Simulation summary

When C19H15NO2S (P-1) is calculated with r2SCAN+rVV10, the nearest neighbours (C–H) is 1.08 Å, the nearest neighbours (C–C) is 1.36 Å, the nearest neighbours (C–N) is 1.41 Å and the nearest neighbours (O–S) is 1.44 Å.

We ran DFT (r2SCAN) on BaAg3Zn2 (Cmcm) and found that its electrons per atom (filled shells, Ba 5p) is 6.0, its band centre from the Fermi level (filled shells, Ba 5p) is -14.23 eV, its electrons per atom (filled shells, Ag 4d) is 9.9, its band centre from the Fermi level (filled shells, Ag 4d) is -5.12 eV, its electrons per atom (filled shells, Zn 3d) is 10 and its band centre from the Fermi level (filled shells, Zn 3d) is -7.55 eV.